DFT results

Crystal, Symmetry, System, Functional, Remark, Result
rutile TiO₂, P4₂/mnm, B-on-O substitution, DD-RSH-CAM, this charge state isn't settled, "shortest B–O bond length, q = +5 1.47 Å; off-centre displacement of the B atom at charge +5 1.79 Å; shortest B–O bond length, q = +4 1.46 Å; off-centre displacement of the B atom at charge +4 1.80 Å"
HfSiO4, I41/amd, B on Si's site, r2SCAN meta-GGA, -, "shortest B–O bond length, q = +1 1.39 Å; off-centre displacement of the B atom at charge +1 0.50 Å; shortest B–O bond length, q = 0 1.46 Å; off-centre displacement of the B atom at charge 0 0.14 Å"
cubic Y₂O₃, Ia-3, "B-on-Y substitution, 8a site, CN = 6 (O), d_avg = 2.28 Å", DD-RSH-CAM, this charge state isn't settled, "shortest B–O bond length, q = 0 1.38 Å; off-centre displacement of the B atom at charge 0 1.27 Å; shortest B–O bond length, q = -1 1.36 Å; off-centre displacement of the B atom at charge -1 1.30 Å; shortest B–O bond length, q = -2 1.37 Å; off-centre displacement of the B atom at charge -2 1.25 Å"
ZrO2, P42/nmc, B on O's site, HSE06 hybrid DFT, -, "shortest B–O bond length, q = +5 1.45 Å; off-centre displacement of the B atom at charge +5 2.20 Å; shortest B–Zr bond length, q = -3 2.11 Å; off-centre displacement of the B atom at charge -3 0.19 Å"
bixbyite Sc₂O₃, -, interstitial B atom, HSE06 hybrid DFT, -, "shortest B–O bond length, q = +3 1.48 Å; shortest B–O bond length, q = +1 1.40 Å; shortest B–O bond length, q = 0 1.45 Å; shortest B–O bond length, q = -1 1.50 Å"
HfO2, P42/nmc, B on Hf's site, r2SCAN meta-GGA, this charge state isn't settled, "shortest B–O bond length, q = +3 1.37 Å; off-centre displacement of the B atom at charge +3 1.25 Å; shortest B–O bond length, q = +2 1.41 Å; off-centre displacement of the B atom at charge +2 1.21 Å"
HfZrO₄, P2₁, "B-on-O substitution, chemically ordered alloy, host site 2a with 2 Zr/1 Hf/1 O coordination, d_avg = 2.21 Å", HSE06 hybrid DFT, -, "shortest B–O bond length, q = +3 1.48 Å; off-centre displacement of the B atom at charge +3 1.30 Å; shortest B–O bond length, q = +1 1.49 Å; off-centre displacement of the B atom at charge +1 1.27 Å; shortest B–O bond length, q = -1 1.55 Å; off-centre displacement of the B atom at charge -1 1.04 Å"
α-quartz GeO₂, P3₁21, B-on-O substitution, r2SCAN meta-GGA, -, "shortest B–O bond length, q = +3 1.33 Å; off-centre displacement of the B atom at charge +3 2.87 Å; shortest B–O bond length, q = +1 1.34 Å; off-centre displacement of the B atom at charge +1 2.54 Å; shortest B–O bond length, q = -1 1.30 Å; off-centre displacement of the B atom at charge -1 0.24 Å"
YAG (Y₃Al₅O₁₂), Ia-3d, B-on-Y substitution, DD-RSH-CAM, -, "shortest B–O bond length, q = +4 1.39 Å; off-centre displacement of the B atom at charge +4 1.24 Å; shortest B–O bond length, q = +3 1.48 Å; off-centre displacement of the B atom at charge +3 1.02 Å; shortest B–O bond length, q = +1 1.37 Å; off-centre displacement of the B atom at charge +1 1.59 Å"
wurtzite ZnO, -, B-on-Zn substitution, DD-RSH-CAM, -, "shortest B–O bond length, q = +1 1.52 Å; off-centre displacement of the B atom at charge +1 0.01 Å"
hexagonal La₂O₃, P-3m1, "B-on-O substitution, substitutional site 1a, first coordination shell 6 × La and 6 × O, average site-to-neighbour distance 2.94 Å", r2SCAN meta-GGA, -, "shortest B–O bond length, q = +5 1.38 Å; off-centre displacement of the B atom at charge +5 0.81 Å; shortest B–O bond length, q = +1 1.43 Å; off-centre displacement of the B atom at charge +1 0.21 Å; shortest B–La bond length, q = -2 2.73 Å; off-centre displacement of the B atom at charge -2 0.00 Å"
beta-Ga₂O₃, -, interstitial B atom, r2SCAN meta-GGA, this charge state isn't settled, "shortest B–O bond length, q = +3 1.49 Å; shortest B–O bond length, q = +1 1.35 Å"
MgAl₂O₄ spinel, -, interstitial B atom, DD-RSH-CAM, -, "shortest B–O bond length, q = +3 1.35 Å; shortest B–O bond length, q = +1 1.20 Å; shortest B–O bond length, q = 0 1.29 Å; shortest B–O bond length, q = -1 1.37 Å; shortest B–O bond length, q = -2 1.46 Å; shortest B–O bond length, q = -3 1.57 Å"
sinoite (Si₂ON₂), -, B-on-O substitution, HSE06 hybrid DFT, -, "shortest B–O bond length, q = +3 1.43 Å; off-centre displacement of the B atom at charge +3 2.16 Å; shortest B–O bond length, q = +1 1.46 Å; off-centre displacement of the B atom at charge +1 1.08 Å; shortest B–Si bond length, q = 0 1.91 Å; off-centre displacement of the B atom at charge 0 0.50 Å"
B-Ta₂O₅, -, B-on-Ta substitution, r2SCAN meta-GGA, this charge state isn't settled, "shortest B–O bond length, q = +1 1.44 Å; off-centre displacement of the B atom at charge +1 0.95 Å; shortest B–O bond length, q = -2 1.35 Å; off-centre displacement of the B atom at charge -2 1.12 Å"
MgO, Fm-3m, B on Mg's site, DD-RSH-CAM, -, "shortest B–O bond length, q = +1 1.39 Å; off-centre displacement of the B atom at charge +1 0.95 Å; shortest B–O bond length, q = 0 1.52 Å; off-centre displacement of the B atom at charge 0 0.72 Å; shortest B–O bond length, q = -1 1.32 Å; off-centre displacement of the B atom at charge -1 0.68 Å"